| crystal | symmetry | method | theoretical band gap [eV] |
|---|---|---|---|
| BeZnSi₂P₄ | I4̄2m, no. 121 | evGW0 | 1.83 |